Q: What does r2SCAN meta-GGA give for a (105) slab of tetragonal V2Mo in I4/mmm?
A: The work function φ is 4.3 eV.

Q: What does r2SCAN meta-GGA give for the (0001) surface of LaPdAs in P63/mmc?
A: The work function φ is 2.0 eV.

Q: What does r2SCAN meta-GGA give for tetragonal Dy2HfRu3 in P4/mmm?
A: The ρ(300 K) for 8 nm × 8 nm wire from r2SCAN is 14.6 uOhm cm.

Q: What does r2SCAN meta-GGA give for tetragonal Be3MnS4 in I-42m?
A: The theoretical density is 2.71 g cm⁻³, the E_hull (compound itself excluded from the hull) is 61 meV atom⁻¹ and the cohesive energy per atom is 4.44 eV/atom.

Q: What does r2SCAN meta-GGA give for cubic Mg2NiGa in F-43m?
A: The lowest of the three principal plasma energies is 6.30 eV, the principal plasma energy ratio ħω_p,mid/ħω_p,max is 1, the flat-surface absorptance averaged over the solar spectrum is 39 %, the visible light transmittance of a film 10 nm thick is 13 %, the −ε′/ε″ (633 nm) is 0.00 and the R(633 nm) is 57 %.

Task: estimate the r2SCAN+U result for orthorhombic CuPtGe2O7 in Cmmm.
Answer: calculated band gap Eg 1.0 eV

Q: What does r2SCAN+rVV10 give for rhombohedral MgSi2P2Cl2 in R3m?
A: The calculated band gap Eg is 1.4 eV.

Task: estimate the HSE06+D3 result for hexagonal ZrI2 in P63/mmc.
Answer: ΔHf -1.0 eV/atom
Measurements on ZrI2 (phase not stated) find a formation enthalpy of -62 kcal/mol (298 K).

Task: estimate the HSE06 hybrid DFT result for orthorhombic DyAlWO6 in Pna21 (remark: 4f levels left out).
Answer: calculated lowest direct bandgap 4.91 eV

Task: estimate the r2SCAN+rVV10 result for Ac2SnO in P4/nmm.
Answer: shear elastic modulus 33 GPa and modulus of elasticity in tension 84 GPa

Task: estimate the r2SCAN meta-GGA result for AgZn2Al in P-6m2.
Answer: volume 16 Å³/atom

Task: estimate the r2SCAN meta-GGA result for the (100) surface of BiReO4 in Cmcm.
Answer: E_surf 1.1 J/m2

Task: estimate the r2SCAN meta-GGA result for the (11-20) surface of C40 TiSi2 in P6222.
Answer: E_surf 1.9 J/m2

Task: estimate the r2SCAN meta-GGA result for a (10-14) slab of trigonal Co4Al2O9 in P-3c1 (treated as non-magnetic).
Answer: E_surf 2.5 J/m2

Task: estimate the r2SCAN meta-GGA result for the (118) surface of Mg6Cd2SeS7 in P-4m2.
Answer: ionization potential 6.1 eV

Task: estimate the Boltzmann equation in the hybrid HSE06 result for rhombohedral MgZnO2 in R-3m (temperature: 300).
Answer: average lattice thermal conductivity at 300 K (HSE06) 10.9 W/(m·K), lattice contribution to the thermal conductivity at 300 K, minimized over direction (Boltzmann equation, HSE06 hybrid functional) 9.55 W/(m·K), κL anisotropy (max/min) at 300 K from the HSE06 phonon BTE 1.22, HSE06-BTE average phonon linewidth normalized by frequency at 300 K 2.95 % and wave-like tunneling fraction of κL at 300 K from the Boltzmann transport equation with HSE06 4.14 %

Q: What does Meep, on r2SCAN with the gap of HSE06 give for triclinic CuNi3O7 in P-1?
A: The WGP ER (λ = 365 nm) is 29.7 dB and the wire-grid transmission for the passed polarisation at 365 nm is 62 %.

Task: estimate the r2SCAN meta-GGA result for beta-Li2BeSiO4.
Answer: theoretical density 2.72 g cm⁻³, E_hull (compound itself excluded from the hull) -36 meV atom⁻¹ and cohesive energy per atom 5.70 eV/atom
As measured, it has a density of 2.69 g/cm³ (liberite).

Task: estimate the r2SCAN meta-GGA result for cubic ScRhSe in F-43m.
Answer: volume 18 Å³/atom

Task: estimate the r2SCAN meta-GGA result for monoclinic Cu2TiO4 in C2/m.
Answer: net spin moment 0.0 μB/atom

Task: estimate the r2SCAN meta-GGA result for orthorhombic SrSc2O4 in Cmcm.
Answer: theoretical density 4.56 g cm⁻³, E_hull (compound itself excluded from the hull) 32 meV atom⁻¹ and cohesive energy per atom 6.65 eV/atom
Experiment gives SrSc2O4 (Pnma) a density of 4.59 g/cm³.

Task: estimate the r2SCAN meta-GGA result for GdCo2 in Fd-3m.
Answer: maximum local magnetic moment 7.41 μ_B, magnetisation μ0M 1.27 T, absolute spin polarisation at the Fermi level 77 % and ferromagnetic stabilization energy relative to the lowest competing magnetic order -119 meV per magnetic atom
When it is measured, the saturation magnetisation is 0.503 T (MgCu2 type, 298 K).

Q: What does perturbation theory (r2SCAN) give for orthorhombic CdZnSb2 in P212121 (temperature: 300, bands: hse06, carriers: electrons, doping: 19)?
A: The high-frequency dielectric constant used as input to AMSET is 22.1.

Q: What does r2SCAN+rVV10 give for a (101) slab of monoclinic Ge5P12Se5 in P21/m (remark: may be polar)?
A: The E_surf is 0.2 J/m2.

Q: What does r2SCAN meta-GGA give for trigonal Li2GaC3 in P-3m1?
A: The volume is 12 Å³/atom.

Q: What does r2SCAN meta-GGA give for tetragonal CoPt in I41/amd?
A: The theoretical density is 15.78 g cm⁻³, the E_hull (compound itself excluded from the hull) is 44 meV atom⁻¹, the cohesive energy per atom is 5.30 eV/atom and the total density of states (TDOS) at EF is 0.70 per eV per atom.
Experiment gives CoPt (P4/mmm) a density of 15.5 g/cm³ (equiatomic permanent-magnet alloy).

Task: estimate the r2SCAN+rVV10 result for Ca2HfSnN4 in C2/m.
Answer: ΔHf -1.2 eV/atom

Task: estimate the HSE06 hybrid DFT result for LiTlS in R-3m.
Answer: average in-plane hole effective mass (HSE06) 1.21 m₀

Task: estimate the Boltzmann equation in r2SCAN result for LiTaO2 in P63/mmc.
Answer: r2SCAN coherence fraction κC/(κP + κC) at 300 K 0.00 %, max-to-min anisotropy ratio of the phonon thermal conductivity at 300 K from r²SCAN BTE calculations 4.50, lowest directional κL at 300 K (r2SCAN, phonon BTE) 8.01 W/(m·K), r2SCAN average phonon linewidth-to-frequency ratio at 300 K 1.6 % and directionally averaged lattice thermal conductivity κL at 300 K from the r2SCAN phonon BTE 26.68 W/(m·K)

Task: estimate the r2SCAN meta-GGA result for a (100) slab of monoclinic La2Si2As2P3H in P21.
Answer: E_surf 0.7 J/m2

Task: estimate the r2SCAN+rVV10 result for tetragonal Li5PbBi5ZnCl24 in I-4.
Answer: pressure coefficient of the mean refractive index 11.80 10⁻³ per GPa, maximum M2 (longitudinal acoustic mode) 12.39 10⁻¹⁵ s³/kg and maximum Brillouin figure of merit n⁷p²/(ρv) 284.1 10⁻⁹ m² s/kg

Task: estimate the r2SCAN meta-GGA result for HgSiSe3 in C2221.
Answer: net spin moment 0.0 μB/atom